DFT results

[a photodiode's simulation (drift-diffusion, with HSE06's gap and carriers and r²SCAN's spectrum)] tetragonal Ba4Hf3O10 (#139), wavelength: 355, thickness: 2000, diameter: 50, bias: 3, gap: HSE06, bands: hse06: quantum efficiency η at λ = 355 nm = 0.00 %, bandwidth × quantum efficiency = 0.00 GHz
[a photodiode's simulation (drift-diffusion from r²SCAN and HSE06, with an input set by hand)] Ba3B2N4 (P212121), wavelength: 355, thickness: 2000, diameter: 50, bias: 3, gap: HSE06, bands: semilocal, hole mobility: 3 (remark: with an input set by hand): quantum efficiency η at λ = 355 nm = 0.00 %, bandwidth × quantum efficiency = 0.00 GHz